PtRuZnZr in F-43m, no. 216 was studied in DFT-r2SCAN, where its DOS at EF with SOC equals 0.09 per eV per atom and its SOC-corrected cohesive energy equals 5.27 eV atom⁻¹. MnNiRhSn in F-43m, no. 216 was studied in DFT-r2SCAN, where its DOS at EF with SOC equals 0.75 per eV per atom.